Simulation summary

C10Br22 [P-1]; r2SCAN+D3(BJ) (remark: doubtful: the cells may differ in a second way, such as a distortion that only some of them made, so their differences needn't come from the stated change; without LO-TO splitting); maximum zone-center phonon frequency (no LO-TO splitting): 1562 cm⁻¹
CsTlHg2Sb2 [P-3m1, #164]; vdW-DF2; elastic tensor component C44: 8.69 GPa; Poisson's ratio (Voigt–Reuss–Hill average): 0.285; polycrystalline longitudinal elastic wave velocity v_l: 2.145 km/s; v_t (polycrystal): 1.177 km/s; Debye temperature from elastic wave velocities: 112.8 K
Ba4MgO5 [I4/m, #87]; hybrid DFT (HSE06); calculated energy gap: 3.6 eV
CuCN [P6mm], +2.4% biaxial strain in the (11-20) plane, other dimensions held; SCAN+rVV10; hole eff. mass (directional harmonic avg.): 2.185 mₑ; E_strained − E_unstrained: 17.40 meV per atom; mean in-plane normal stress in the tension-positive convention: 7.795 GPa
Rh2Co3PtAl2 [Pmmm, #47]; HISS; calculated energy gap: 0.0 eV
C10H4Cl2N4Se4 [P2_1/c, #14]; HSE06+D3; ρ: 2.560 g/cc; average distance from each atom to its closest neighbor: 1.354 Å; unit-cell edge length a: 4.150 Å; unit cell dimension b: 24.48 Å; cell length c: 8.193 Å; lattice parameter β (conventional cell): 117.9 °
Ga2Al2BP5 [R3m, #160], in the Ga2Al2BAs5 lattice; hybrid DFT (HSE06); calculated E_g (direct): 1.423 eV
ErHf2Ga4 [I4/mmm]; MS-B86bl; highest spin magnetic moment among all atomic sites: 2.740 μ_B
Ba3RhC3N3 [P6_3/m, #176], -1.6% [11-20] uniaxial strain; PET-OMat-S (machine-learned potential); E_strained − E_unstrained: 1.035 meV per atom; axial stress under uniaxial loading (tensile positive): -0.960 GPa
Sr2In6Pb [P-3m1, #164]; AM05 (remark: doubtful: it includes the strain energy of another functional's geometry); E_form: -0.3 eV per atom
Rh5Co [P-3m1, #164], under biaxial strain of +1% in the (0001) plane; MACE-MPA-0 (machine-learned potential); atomic volume: 14 Å3/atom
Co5Ir [P4/mmm], -0.5% biaxial strain in the (001) plane; DFT-PBEsol; unit-cell edge length a: 2.536 Å; cell length c: 10.29 Å; ρ: 12.21 g/cc; average distance from each atom to its closest neighbor: 2.454 Å; shortest Ir nearest-neighbour distance: 2.536 Å; longest center-to-vertex distance in the Ir coordination polyhedron: 2.573 Å